DFT results

Formula & System & Functional & Remark & Neodymium segregation energy relative to the mid-slab position, negative values favorable [eV per Nd] \\
\hline
substrate-free HfO2 film with a thickness of 6 cation layers, cut parallel to the (100) plane of the polar Pca21 crystal & polar c direction, nothing adsorbed, each 51 Å² 1×2 cell with 1 O vacancy and 2 Nd in place of Hf, Nd in the second cation plane from the top & r2SCAN on r2SCAN+rVV10 geometries & the same calculation in r2SCAN+rVV10 missed its lab check; the doped film is only metastable; the doped film is only metastable with the dopants in the middle; includes a rearrangement of a face with the dopants in the middle & -0.194 \\
t-ZrO2 (101) slab in vacuum (P42/nmc, 6 cation layers) & orientation given for a 3.6 × 3.6 × 5.2 Å bulk cell, uncapped, neodymium doping in the outermost cation plane, 2 Nd in place of Zr with 1 oxygen vacancy per 45 Å² cell & r2SCAN on r2SCAN+rVV10 geometries & the same calculation in r2SCAN+rVV10 missed its lab check; the doped film is only metastable with the dopants in the middle; includes a rearrangement of a face with the dopants in the middle & -0.834 \\
substrate-free ultrathin film of anatase-type TiO2 (parent space group I41/amd, (101) orientation, 6 cation layers) & (2×1) slab cell, clean, 2 Nd-for-Ti substitution and 1 V_O per 39 Å² surface unit cell, dopants in the surface cation plane & LDA on r2SCAN+rVV10 geometries & the same calculation in r2SCAN+rVV10 missed its lab check & -0.418 \\